HfTaGaC (space group P-3m1) by r2SCAN => net magnetic moment 0.00 μB/atom
Ti3Ge (space group I-4), (100) surface by LDA => surface energy 2.18 J/m2
CuBeGaSe3 (space group Cm) by r2SCAN => formation energy -0.67 eV/atom
Cu3Pd2(105) surface (space group P4/mmm) by r2SCAN => work function 4.92 eV